DFT results

compound & symmetry & case & functional & remark & defect formation energy [eV] \\
\hline
magnesium nickel oxide (Mg$_{6}$NiO$_{8}$) & Fm$\bar{3}$m & neutral nickel antisite on the magnesium site (Ni$_{\mathrm{Mg}}$), relative to the pure elements, supercell of 30 atoms & HSE06 & doubtful: it includes the strain energy of another functional's geometry & 2.6 \\
Ba4BiP & P4/mmm & neutral Bi-on-Ba antisite, 24-atom cell, from the pure elements & SevenNet-0 (machine-learned potential) & - & 0.3 \\